Simulation summary

compound	symmetry	method	result
Sn3Si2C	No. 119	SevenNet-l3i5 (machine-learned potential)	G_Hill 25.02 GPa; Young's modulus E in the Hill approximation 66.33 GPa; elastic modulus C11 85.34 GPa; elastic modulus C12 44.89 GPa; elastic modulus C13 52.71 GPa; elastic modulus C33 105.6 GPa
Ga8N5P3	P3m1	PET-OMat-S (machine-learned potential)	G_Hill 63.55 GPa; Young's modulus E in the Hill approximation 159.8 GPa; elastic modulus C11 185.5 GPa; elastic modulus C12 59.83 GPa; elastic modulus C13 65.13 GPa; elastic modulus C33 242.8 GPa
ordered Sc0.8Al0.2N	No. 12	PET-OMat-S (machine-learned potential)	G_Hill 143.9 GPa; Young's modulus E in the Hill approximation 347.7 GPa; Hill-averaged Poisson ratio 0.208; isotropic aggregate VP 9.654 km s⁻¹; aggregate shear-wave velocity VS 5.860 km s⁻¹; elastic-constant Debye temperature TD 867.5 K
NbZrHf2O8	No. 38	SevenNet-l3i5 (machine-learned potential)	G_Hill 43.76 GPa; Young's modulus E in the Hill approximation 120.8 GPa; Hill-averaged Poisson ratio 0.380; isotropic aggregate VP 5.268 km s⁻¹; aggregate shear-wave velocity VS 2.320 km s⁻¹; elastic-constant Debye temperature TD 346.6 K
PbGe4SiN8	No. 12	PET-OMat-S (machine-learned potential)	G_Hill 131.2 GPa; Young's modulus E in the Hill approximation 317.2 GPa
CSi3	No. 115	GFN1-xTB (tight binding)	G_Hill 67.34 GPa; Young's modulus E in the Hill approximation 172.1 GPa; elastic modulus C11 221.6 GPa; elastic modulus C12 73.58 GPa; elastic modulus C13 94.72 GPa; elastic modulus C33 192.5 GPa
Cu2AgPt	No. 12	EAM (force field)	G_Hill 41.53 GPa; Young's modulus E in the Hill approximation 112.4 GPa; Hill-averaged Poisson ratio 0.353; isotropic aggregate VP 3.744 km s⁻¹; aggregate shear-wave velocity VS 1.782 km s⁻¹; elastic-constant Debye temperature TD 249.7 K
Nb3Ta4C7	No. 160	PET-OMat-S (machine-learned potential)	G_Hill 170.1 GPa; Young's modulus E in the Hill approximation 429.7 GPa; elastic modulus C11 516.8 GPa; elastic modulus C12 176.4 GPa; elastic modulus C13 212.4 GPa; elastic modulus C33 480.8 GPa
SbB3O6	C2	SevenNet-l3i5 (machine-learned potential)	G_Hill 30.21 GPa; Young's modulus E in the Hill approximation 75.30 GPa; Hill-averaged Poisson ratio 0.246; isotropic aggregate VP 5.042 km s⁻¹; aggregate shear-wave velocity VS 2.926 km s⁻¹; elastic-constant Debye temperature TD 424.9 K
GaInSSe	No. 6	SevenNet-l3i5+D3(BJ) (machine-learned potential)	G_Hill 12.65 GPa; Young's modulus E in the Hill approximation 33.61 GPa; Hill-averaged Poisson ratio 0.329
ordered Ge1.5Sn1.5N4	No. 6	MACE-MPA-0 (machine-learned potential)	G_Hill 41.08 GPa; Young's modulus E in the Hill approximation 111.2 GPa; Hill-averaged Poisson ratio 0.353; empirically estimated Vickers hardness 6.203 GPa; isotropic aggregate VP 5.752 km s⁻¹; aggregate shear-wave velocity VS 2.740 km s⁻¹
ZrBaO2Se	No. 123	MACE-MPA-0 (machine-learned potential)	G_Hill 49.27 GPa; Young's modulus E in the Hill approximation 125.0 GPa; elastic modulus C11 193.1 GPa; elastic modulus C12 97.11 GPa; elastic modulus C13 29.78 GPa; elastic modulus C33 141.7 GPa
Ni3PdFe2Mn2	No. 99	PET-OMat-S (machine-learned potential)	G_Hill 64.97 GPa; Young's modulus E in the Hill approximation 171.4 GPa; elastic modulus C11 248.2 GPa; elastic modulus C12 64.03 GPa; elastic modulus C13 147.5 GPa; elastic modulus C33 225.6 GPa
GeBi2Sb2Te7	P-3m1	LDA	G_Hill 29.15 GPa; Young's modulus E in the Hill approximation 71.62 GPa; elastic modulus C11 89.54 GPa; elastic modulus C12 20.03 GPa; elastic modulus C13 30.32 GPa; elastic modulus C33 59.06 GPa
LaIrGe	I41md	SevenNet-l3i5 (machine-learned potential)	G_Hill 19.02 GPa; Young's modulus E in the Hill approximation 53.79 GPa; elastic modulus C11 126.5 GPa; elastic modulus C12 82.66 GPa; elastic modulus C13 93.10 GPa; elastic modulus C33 158.6 GPa
Mg3CdZn2O6	P3m1	MACE-MPA-0+D3(BJ) (machine-learned potential)	G_Hill 37.06 GPa; Young's modulus E in the Hill approximation 100.7 GPa; elastic modulus C11 174.3 GPa; elastic modulus C12 101.0 GPa; elastic modulus C13 79.90 GPa; elastic modulus C33 201.6 GPa